With r2SCAN, we obtain for C15 HfNi2 an ω_max of 354 1/cm, an average phonon frequency ⟨ω⟩ of 166 1/cm, a ΘD from the first moment of the phonon DOS of 319 K, a largest frequency gap in the phonon band structure of 11 1/cm, a phonon zero-point energy EZP of 30.9 meV per atom and a heat capacity per unit mass at constant volume and 298 K of 0.237 J g⁻¹ K⁻¹.
With r2SCAN, we obtain for ZrW2O8 (Pmn21, No. 31) an ω_max of 1043 1/cm, an average phonon frequency ⟨ω⟩ of 381 1/cm, a ΘD from the first moment of the phonon DOS of 730 K, a largest frequency gap in the phonon band structure of 301 1/cm, a phonon zero-point energy EZP of 70.8 meV per atom and a heat capacity per unit mass at constant volume and 298 K of 0.347 J g⁻¹ K⁻¹. Experimentally, ZrW2O8 (phase not stated) has a Debye temperature of 311 K (calorimetric, from Debye T^3 law, 1.8-2.6 K, low-temperature heat capacity).